First-principles data

monoclinic Pb2CdSnCl8 (P2/m, No. 10) | r2SCAN+rVV10 | mh* (∥ b) 1.2 m_0 | hole effective mass at 14° from [101] 1.4 m_0 | hole effective mass at 16° from [10−1] 3.9 m_0
KBaScF6 (P-31c) | r2SCAN meta-GGA | potassium electric field gradient (Vzz) 2.08 ×10²¹ V/m² | K-site field-gradient asymmetry parameter 0.00 | magnitude of CQ(K) 3.03 MHz | highest ν_NQR(K) 1.52 MHz | barium electric field gradient (Vzz) 5.47 ×10²¹ V/m² | Ba-site field-gradient asymmetry parameter 0.00